[DFT-r2SCAN] hexagonal Zr6MgTe2 (P-62m) (remark: metallic, and in good metals electrons carry most of the heat): ratio of bulk modulus to shear modulus = 2.34, longitudinal sound velocity = 4.92 km/s, vt = 2.57 km/s, average acoustic velocity = 2.87 km/s, Debye temperature = 302 K, minimum lattice thermal conductivity = 0.70 W/(m·K)